When OsW (No. 51) is calculated with r2SCAN meta-GGA, the ΔHf is 0.1 eV atom⁻¹.
When MoScN2 (No. 12) is calculated with r2SCAN meta-GGA, the ΔHf is -1.3 eV atom⁻¹.
We ran r2SCAN meta-GGA on Nb2TaO8 (No. 2) and found that its ΔHf is -2.8 eV atom⁻¹.
When LaV3O6 (P21/c) is calculated with HSE06 hybrid DFT, the ΔHf is -3.0 eV atom⁻¹.
We ran r2SCAN meta-GGA on Sn2NiCo3 (No. 11) and found that its ΔHf is 0.0 eV atom⁻¹.
When Mg4Hf2TaV2N9 (C2/m) is calculated with r2SCAN meta-GGA, the ΔHf is -1.4 eV atom⁻¹.
We ran r2SCAN meta-GGA on Y5N4 (No. 164) (non-spin-polarized) and found that its ΔHf is -1.7 eV atom⁻¹.
When MgCuOF2 (No. 9) is calculated with r2SCAN meta-GGA, the ΔHf is -2.4 eV atom⁻¹.
When YCa2P (No. 129) is calculated with r2SCAN meta-GGA, the ΔHf is -0.9 eV atom⁻¹.
When NiFeAl2S5 (Cm) is calculated with r2SCAN+rVV10, the ΔHf is -0.9 eV atom⁻¹.
When AlCaC2 (No. 1) is calculated with r2SCAN+rVV10, the ΔHf is -0.3 eV atom⁻¹.
We ran r2SCAN meta-GGA on Cr8B (No. 115) and found that its ΔHf is -0.1 eV atom⁻¹.